DFT-PBEsol gives W4Mo [#12] (biaxially strained by +2.4% in the (100) plane) an average DOS within approximately ±0.2 eV of the Fermi level of 0.499 states/eV per atom, a strain energy of 29.07 meV/atom and a mean in-plane stress σ∥ (positive = tensile) of 12.12 GPa.
PBE+rVV10L gives Ir [Fd-3m] an average DOS within approximately ±0.2 eV of the Fermi level of 1.801 states/eV per atom.
DFT-PBEsol gives InAl3As4 [P2/m] an average DOS within approximately ±0.2 eV of the Fermi level of 0.287 states/eV per atom.
DFT (LDA) gives SrCo2P2 [I4/mmm] (+1.6% uniaxial strain along [001]) an average DOS within approximately ±0.2 eV of the Fermi level of 0.897 states/eV per atom and a highest spin moment of any atom of 0.000 μ_B.
DFT-PBE predicts that ScIn3B3 [#160] (biaxially strained by +3% in the (0001) plane) has an average DOS within approximately ±0.2 eV of the Fermi level of 0.385 states/eV per atom.
rev-vdW-DF2 predicts that HgS [#63] has an average DOS within approximately ±0.2 eV of the Fermi level of 0.353 states/eV per atom and a mean Fermi speed of 6.667 10⁵ m/s.
rev-vdW-DF2 gives L11 NiCu (remark: doubtful) an average DOS within approximately ±0.2 eV of the Fermi level of 0.788 states/eV per atom.
DFT-PBEsol gives Cd7Si [#123] (+1% strain along [001], no Poisson relaxation) an average DOS within approximately ±0.2 eV of the Fermi level of 0.355 states/eV per atom and a uniaxial stress σ (positive in tension) of 0.928 GPa.
DFT (LDA) predicts that Si2CGe [P3m1] (-1.2% uniaxial strain along [0001]) has an average DOS within approximately ±0.2 eV of the Fermi level of 0.215 states/eV per atom, a mean Fermi speed of 5.221 10⁵ m/s, a strain energy of 1.622 meV/atom and a uniaxial stress σ (positive in tension) of -3.442 GPa.
DFT-r2SCAN gives PdPt3Te4 [Cm] an average DOS within approximately ±0.2 eV of the Fermi level of 0.490 states/eV per atom.
DFT-PBE gives PtNiSi2 [Pmc21] (-3.6% uniaxial strain along [010], other dimensions held) an average DOS within approximately ±0.2 eV of the Fermi level of 0.224 states/eV per atom, a strain energy of 15.52 meV/atom and a uniaxial stress σ (positive in tension) of -10.75 GPa.
optB88-vdW predicts that WTaSe2Te2 [#156] (at 8 GPa) has an average DOS within approximately ±0.2 eV of the Fermi level of 0.523 states/eV per atom.
rSCAN gives hexagonal WN [#187] an average DOS within approximately ±0.2 eV of the Fermi level of 0.513 states/eV per atom and a mean Fermi speed of 7.086 10⁵ m/s.
revTPSS predicts that VMoN2 [P-3m1] has an average DOS within approximately ±0.2 eV of the Fermi level of 0.485 states/eV per atom and a mean Fermi speed of 4.901 10⁵ m/s.
WC gives Ni5Zn2Al3 [#123] (+2% equibiaxial strain in (100), other strain components zero) an average DOS within approximately ±0.2 eV of the Fermi level of 0.519 states/eV per atom.
DFT (LDA) gives MnP-type NiSi (biaxially strained by +1.6% in the (001) plane) an average DOS within approximately ±0.2 eV of the Fermi level of 0.243 states/eV per atom.